Simulation summary

At the PBE+D3(BJ) level, a sheet of S8 Sn3 Zr1 [P2/m, No. 10] (2 layers) shows a calculated Eg of 0.74 eV.
At the PBEsol level, Cd2 S1 Te1 [P-4m2, No. 115] shows a calculated Eg of 0.43 eV.
According to HSEsol, a sheet of Bi2 Ga1 S6 Sb1 has a calculated Eg of 1.47 eV.
At the GFN1-xTB (tight binding) level, Si3GeC2 [Cm] (remark: doubtful: it relaxed to a cell whose proportions differ from the given one's by over 8%) shows a calculated Eg of 0.00 eV.